| formula | theory | remark | result |
|---|---|---|---|
| CH3C(CH2)CHC(CH3)CH2O* dissociation to CH3C(CH)CHC(CH3)CH2O* + H* at the (10-11) surface of ruthenium | rev-vdW-DF2 | this method missed its lab check | activation barrier relative to the adsorbed reactant 0.41 eV |
| CH3C(C)CH(ads) → CH3CC(ads) + CH(ads) on W(110) | r2SCAN+rVV10//rev-vdW-DF2 | the same calculation in rev-vdW-DF2 missed its lab check | activation barrier relative to the adsorbed reactant 0.39 eV |
| SiF4* dissociation to SiF3* + F* at the (321) surface of molybdenum | optB88-vdW//rev-vdW-DF2 | the same calculation in rev-vdW-DF2 missed its lab check; the saddle is mainly another motion than the bond's breaking | activation barrier relative to the adsorbed reactant 0.15 eV; saddle-point energy with respect to the gaseous reactant -0.20 eV |
| CH3C(O)CHCHCHCH* dissociation to CH2C(O)CHCHCHCH* + H* at the (111) surface of rhodium | rev-vdW-DF2 | this method missed its lab check | activation barrier relative to the adsorbed reactant 0.49 eV |